harmonic transition-state theory on r2SCAN+rVV10//rev-vdW-DF2 gives the decomposition of surface-bound Si₃H₈ to surface-bound SiH₃SiHSiH₃ and H on Si-terminated IrSi(011) (b < a < c) bearing an F precoverage of 5.1 per nm² (1.57 nm² cell) (remark: the same calculation in rev-vdW-DF2 missed its lab check on clean surfaces' barriers; a bond is so stretched that an adsorbate may be little more than its pieces; an adsorbed state may be short-lived; the saddle is mainly another motion than the bond's breaking) a common logarithm of the rate constant of the back reaction in s⁻¹ per site, at 300 °C and unit coverages of -8.1. r2SCAN+rVV10 gives F at the coincidence interface of Mo(110) with two sheets of graphene (one solute atom per 1.12 nm², matched at 16:22 surface cells, rotated by 6.2°, graphene strained by -0.1% and -2.6%) (remark: not checked against measurements; an idealized interface, with no sites tried inside the graphene) a fracture-surface segregation energy of a solute in Mo, from a bulk substitutional site to the Mo fracture surface, negative if bound of -5.39 eV. HSE06-D3(BJ)//r2SCAN+rVV10 gives the ligand transfer F* + SiBr(CH3)3 → Br* + SiF(CH3)3, which hands Br to a top Ga atom (originally bonded to 3 F and 2 O) on fluorinated β-Ga2O3(010), with 11.6 F per nm² (1.37 nm² cell) (remark: not checked against measurements; the ligand ends on another atom; the surface is metastable, as it has a lower form) a ΔE from the most strongly bound state found to the isolated products of 1.08 eV. DD-PBE0 on HSE06 geometries predicts that Hf on Al's site next to Hf on Al's site in wurtzite AlN in P63mc (charge -1, spin 1/2, about Cs symmetry, nucleus: Al with 4 N at 1.85 to 1.91 Å, 3.34 Å from the atom with the most spin, mean of 2 alike) (remark: the isotropic part lacks core polarization) has an isotropic component of the aluminum-27 hyperfine interaction of 4.32 MHz and a b(²⁷Al) = (A∥ − A_iso)/2 of 0.29 MHz. DFT (PBEsol) predicts that the C-Bi pair (CGe–BiGe) in germanium (Ge) (at the measured lattice, charge +1, C3v symmetry, local vibrational mode: the highest of 2, 2-fold degenerate) has a harmonic mode frequency ω (64-site supercell, Brillouin zone sampled at one point) of 539 1/cm. hybrid DFT (HSE06) predicts that an O vacancy near the interface of amorphous Al₂O₃ on cubic bixbyite In₂O₃(001) (4.0 Å into the amorphous Al2O3 from interface 1, at a site bonded to 3 Al) (remark: one site in one model; one charge is only metastable; includes a wider rearrangement of the stack; not converged with the cell's size; a lower structure may be missing; this method missed its lab check) has a +2/0 trap level above the valence band edge of amorphous Al₂O₃ of 3.65 eV and a depth of the (+2/0) defect level below the conduction band edge of amorphous Al₂O₃ of 1.78 eV. r2SCAN+rVV10 predicts that Al_3 cluster on bare TiSi₂(001) with the C54 (Strukturbericht) structure (lowest flat-lying form) (remark: the thin slab distorts; the surface is metastable, as it has a lower form) has a shortest Al-Al internuclear distance in the cluster of 2.57 angstrom, a closest contact with a surface Si atom of 2.44 angstrom, a net atomic charge summed over the cluster, Bader method of 1.87 e, a net Hirshfeld spin moment of the cluster of 0.0 μB and an adhesion energy relative to the free cluster frozen in its supported geometry (positive = bound) of 7.87 eV. PBE0-D3(BJ)/SMD//B3LYP-D4 predicts that the reaction H₂O₂ + Sc(OH)₂(OScCl₂(H₂O))(H₂O) → ScCl₂(OOH)(H₂O) + Sc(OH)₃(H₂O) in water (undissociated molecules at 1 mol/L in pure water, no explicit solvent) (remark: checked against only a few measurements) has a ΔG of reaction (25 °C) of 29.0 kJ/mol. HSE06-D3//r2SCAN+rVV10 predicts that CoCp(CO)2 adsorbed on bare In0.5Ga0.5As(110) (coverage 0.69 per nm², intact) (remark: the same calculation in r2SCAN+rVV10 missed its lab check; the alloy is an ordered stand-in) has an energy of adsorption, negative when adsorption is favorable of -1.03 eV. rev-vdW-DF2 predicts that the reaction SiCl4* → SiCl3* + Cl* on Ni/Si-terminated NiSi(111) precovered with 1.9 acac per nm² (1.54 nm² cell, acac: acetylacetonate) (remark: this method missed its lab check on clean surfaces' barriers; the barrier may be too low, as DFT didn't follow the whole path) has an activation energy from the adsorbed reactant of 0.82 eV and an ETS − E(gas-phase reactant) of 0.31 eV. one-shot HSE06 on r2SCAN+rVV10 orbitals and geometries gives a free-standing (110) film of 6 cation layers cut from rutile (P42/mnm) TiO2 (2×1 cell, bare, doped with 1 Hf for Ti per 38 Å² cell, dopants in the second cation layer) (remark: not checked against measurements) a solution energy (taking up monoclinic HfO2 and giving off rutile TiO2) of 0.462 eV per Hf. DFT (r2SCAN) predicts that B on Si's site at the C core of the 30° Shockley partial in SiC in F-43m (Burgers vector 1/6⟨112⟩, line along ⟨110⟩, glide plane (111), core structure: glide set, with its core atoms paired along the line, one defect per 12.3 Å of line) (remark: this method missed its lab check in Si) has a binding energy to the dislocation (positive = attractive) at a Fermi level 0.49 eV above the VBM of 0.37 eV and a binding energy to the dislocation (positive = attractive) at a Fermi level 1.72 eV above the VBM of 0.36 eV. DFT (r2SCAN) predicts that Mo on Zn's site in wurtzite ZnO in P63mc (net spin 1 μB at charge +3 and 2 μB at charge +2) has a mass-weighted atomic displacement between the relaxed +3 and +2 charge states of 2.62 amu^½ Å and a largest atom displacement on changing charge state, +3/+2 of 0.18 angstrom. rev-vdW-DF2 predicts that CH adsorbed on the mixed aluminum/cobalt-terminated (110) face of CoAl already covered with 7.7 Al(CH₃) species per square nanometer (0.91 nm² cell) has a nearest surface Co distance from adsorbate C of 1.88 angstrom, a nearest surface Al distance from adsorbate C of 2.28 angstrom and a length of the C–H bond in the adsorbed state of 1.10 angstrom. DFT (r2SCAN) gives Fe migration by the vacancy mechanism in Ti5Si3 in P63/mcm (on Ti's site, paired with a vacancy of Ti) (remark: not checked against measurements; a lower path may be missing; activation energies built on it missed their lab check) an energy barrier for migration parallel to [001] of 2.71 eV, an upper bound on the migration barrier for three-dimensional diffusion of 3.30 eV and a highest saddle-point energy for solute jumps, relative to the most stable solute–vacancy pair of 2.52 eV. hybrid DFT (HSE06) predicts that Si_Ga defect near the interface between amorphous Al₂O₃ and the amorphous InGaZnO₄ beneath it (0.3 Å into the amorphous InGaZnO4 from interface 2, at a site bonded to 5 O) (remark: one site in one model; a metastable level; the glass itself may hold the carrier; not converged with the cell's size; this method missed its lab check; includes rebonding) has an E − EV of amorphous InGaZnO₄ for the vertical +2 → +1 transition of 2.94 eV, a relaxation energy after the vertical transition from charge +2 to +1 of 2.03 eV and a ΔQ between the relaxed geometries of charge states +2 and +1 of 16.2 amu^½ Å. HSE06 on r2SCAN geometries gives an O atom (bonded to 2 In and 2 Zn; 3.10 Å from the defect) at an O vacancy with one H 2.8 Å away (charge -1; as H on metal; the missing O was bonded to 2 In and 1 Zn; the metals nearest to the vacant site are In at 1.8 Å, Zn at 1.9 Å, In at 2.5 Å, Zn at 2.7 Å and In at 3.6 Å) in amorphous In-Zn-O with In:Zn = 5:1 (remark: such values missed their lab check; a learned potential made the glass; it may ionize in a larger cell; metals trap two of the electrons, and in HSE06 such forms are almost never as stable as charge +1) a C_Q (e²qQ/h) of ¹⁷O of -3.84 MHz. PBE0-D3(BJ)/SMD//B3LYP-D4 with no outer waters gives ligand substitution in aqueous medium ([WO(OH)₃(H₂O)₂] + C₂H₂O₄ ⇄ [WO(C₂O₄)(OH)(H₂O)₂] + 2 H₂O) (ligand, in any protonation state: oxalate) (remark: not checked against measurements, and ωB97M-V/SMD's mean absolute error on binding constants is 9.3 log units) a log K at 25 °C of 10.1. HSE06 ΔSCF on r2SCAN geometries gives the Ti-F pair (TiZr–FO) in monoclinic zirconium(IV) oxide in P2₁/c (charge +1, on the O site with 3 Zr at 2.05 to 2.16 Å, atom: F with 1 Ti at 2.14 Å, 2 Zr at 2.21 to 2.30 Å and 5 O at 2.48 to 2.75 Å, part of the defect) (remark: such values missed their lab check, which had only other elements) a F 1s core-level binding energy shift relative to substitutional F on the O site in charge state +1 of -0.47 eV. DFT (PBEsol) gives the Co solute atom at the (0001) surface of elemental ruthenium (Ru) in P6₃/mmc (unreconstructed, with the B step (close-packed, with a triangular microfacet), on the vicinal (01-19) surface with terraces 10.5 Å wide on average, between A and B steps in turn, one Co per 8.1 Å of step, with Co in place of a top-layer Ru atom in the terrace's middle) a Co site moment, m(Co) of 1.2 μB. rev-vdW-DF2 predicts that the band of the O-H stretch of hydrogen-bonded OH bonded to two Al (the higher in wavenumber of 2 such; one mode per cell) at the reacting site before the step O-SiMe3* + TiCl4 → O-TiCl3* + SiMe3Cl (earlier: SiMe3(NMe2) binds at O-H and loses NMe2 as HNMe2) on (0001)-oriented α-Al₂O₃ with a hydroxylated surface (15.3 bridging OH sites/nm²) (1.4 nm² cell) (remark: such values missed their lab check in r2SCAN+rVV10) has a ν̃_harm of 3725 1/cm. DD-PBE0 gives oxygen interstitial (O_i) in amorphous In-Zn oxide with In:Zn = 1:1 (at a site where it rests at charge 0 as a peroxide ion, with O bonded to Zn at 1.96 Å, Zn at 2.09 Å, and O bonded to Zn at 2.06 Å, In at 2.13 Å, Fermi level at the conduction band minimum, against ½O2) (remark: a learned potential made the glass; not checked against measurements, and a related check on crystals missed; one site in one model) an E_form, charge state 0 of 0.92 eV and an E_form, charge state -2 of -0.64 eV. DFT (r2SCAN) predicts that Bi on the La site (BiLa) in hexagonal lanthanum sesquioxide in P3̄m1 (charge +2, on the O site with 4 La at 2.37 to 2.45 Å) has a net Bader charge of one oxygen atom located 1.6 Å from the centre of the defect of -1.35 e, an average net Bader charge of 3 oxygen atoms at a distance of 2.2 Å from the defect centre of -1.26 e, a net Bader charge of one lanthanum atom located 2.6 Å from the centre of the defect of 2.10 e, an average net Bader charge of 2 lanthanum atoms at a distance of 2.7 Å from the defect centre of 2.10 e, a mean net Bader charge of 3 oxygen atoms located 3.8 Å from the center of the defect (algebraically lower of 2 site types there) of -1.41 e and a 3-atom average QTAIM charge for the higher-valued of 2 kinds of O site 3.8 Å from the defect centre of -1.29 e. PBEsol on r2SCAN+rVV10 geometries predicts that a free-standing (111) film of 5 cation layers cut from non-polar orthorhombic (Pbcn) HfO2 (indexed on a 4.9 × 5.7 × 5.2 Å cell, with 1 HF taken up on each face per 48 Å² cell) (remark: not checked against measurements; the bare film is only metastable; it may have no barrier to the lower form; only metastable) has a ΔE_ads per HF vs. the bare slab (exothermic if negative) of -2.429 eV. hybrid DFT (HSE06) gives O vacancy decorated with 2 F atoms near the (001) interface of monoclinic HfO₂ on amorphous SiO₂ (2.5 Å into the monoclinic HfO2 from interface 1) (remark: one site in one model; not checked against measurements) a binding energy (positive if bound) relative to 2 separate atoms of interstitial F 3.4 Å into the monoclinic HfO2 (Fermi level at the VBM of monoclinic HfO2) of 7.24 eV, a binding energy (positive if bound) relative to 2 separate atoms of interstitial F 3.4 Å into the monoclinic HfO2 (Fermi level at mid-gap of monoclinic HfO2) of 5.27 eV and a binding energy (positive if bound) relative to 2 separate atoms of interstitial F 3.4 Å into the monoclinic HfO2 (Fermi level at the CBM of monoclinic HfO2) of 0.19 eV. optB86b-vdW on r2SCAN geometries gives Sc migration by the vacancy mechanism in Ta in Im-3m (on Ta's site, paired with a vacancy of Ta) (remark: not checked against measurements) a 3D migration barrier of 0.83 eV, a highest saddle-point energy for solute jumps, relative to the most stable solute–vacancy pair of 0.36 eV and a solute–vacancy binding enthalpy at 0 K (positive when the pair is bound) of 0.56 eV. r2SCAN with half a core hole gives a random O atom in amorphous InGaZnO4 (cooled at 3 K/ps) (defect-free) (remark: such values missed their lab check; a learned potential made the glass) an onset energy of oxygen K-shell absorption (0.25 Mb crossing, 1 eV spectral broadening, calibrated with the measured ZnO peak, average of the 7 atoms with bonds to 1 In and 2 Ga) of 532.40 eV, a ⟨E_onset⟩ of the O K edge (mean of 8 sites coordinated to 1 In + 1 Ga + 1 Zn, σ_abs = 0.25 Mb, broadening 1 eV, aligned to exp. ZnO peak) of 531.94 eV, a ⟨E_onset⟩ of the O K edge (mean of 4 sites coordinated to 1 In + 1 Ga + 2 Zn, σ_abs = 0.25 Mb, broadening 1 eV, aligned to exp. ZnO peak) of 532.37 eV, an onset energy of oxygen K-shell absorption (0.25 Mb crossing, 1 eV spectral broadening, calibrated with the measured ZnO peak, average of the 3 atoms with bonds to 1 In and 3 Zn) of 531.90 eV, a center of gravity of the O K-edge absorption from 528 to 548 eV (mean of 64 sites, 1 eV broadening, energy scale calibrated to the measured ZnO peak) of 538.85 eV and an O K-edge absorption centroid (528–548 eV, 1 eV broadening, calibrated to the measured ZnO peak, minimum over 64 sites) of 537.80 eV. r2SCAN+rVV10 gives an unsupported 6-cation-layer HfO₂ (001) slab cleaved from the monoclinic P21/c phase (2×1 cell, bare, doped with 1 Ba for Hf and 1 O vacancy per 53 Å² cell, dopants in the middle layers) (remark: not checked against measurements; the k-mesh can miss a band edge) an ionisation energy on the higher-vacuum-level side of 7.39 eV, an ionization energy of the surface with the lower vacuum level of 7.28 eV, an electron affinity (E_vac − EC), higher-E_vac face of 3.31 eV, an electron affinity χ at the face with the lower vacuum level of 3.20 eV and a calculated band-gap energy (counting any surface states) of 4.08 eV. RPBE on r2SCAN geometries predicts that Na interstitial migration in tantalum diboride (TaB₂) in P6/mmm (remark: not checked against measurements) has an in-plane migration barrier, (001) plane of 1.49 eV, a 3D migration barrier of 1.97 eV, a dissolution energy of Na at the rate-limiting saddle point (reference: bulk sodium) of 12.92 eV, an energy of the true interstitial relative to the lowest-energy configuration, in which it occupies a host site of 1.36 eV and an activation energy for migration as a true interstitial, with no stop on a host atom's site of 0.13 eV. LC-ωPBE-D3(BJ)/SMD//B3LYP-D4 with no outer waters and a literature proton hydration energy gives the aqueous equilibrium [Ge(H2PO4)2(OH)2(H2O)] ⇌ [Ge(H2PO4)2(OH)3]⁻ + H⁺ (ligand, in any protonation state: phosphate) (remark: the same calculation in ωB97M-V/SMD missed its lab check; the method's mean absolute error on like measurements is 4.1 log units) a pKa (25 °C) of -2.0. DFT (r2SCAN) gives a Zn atom (bonded to 4 O at 1.92 to 2.06 Å) in amorphous Ga-Zn-O with Ga:Zn = 1:5 (defect-free, quenched sample 7) (remark: such values missed their lab check; a learned potential made the glass) a zinc-67 quadrupolar coupling C_Q of -12.6 MHz and a η (EFG) of 0.73. one-shot HSE06 on r2SCAN+rVV10 orbitals and geometries predicts that a free-standing (101) film of 8 cation layers cut from polar orthorhombic (Pca21) Hf0.5Zr0.5O2 (polar axis c, Hf and Zr in alternate planes, with 1 × (O replaced by 2 F) on each face per 37 Å² cell) (remark: not checked against measurements; includes the effect of the field from its faces' net charge; the bare film is only metastable; it may have no barrier to the lower form; only metastable) has a surface reaction energy for HF on the bare film, per O swapped for 2 F with H₂O eliminated (negative if downhill) of -3.165 eV.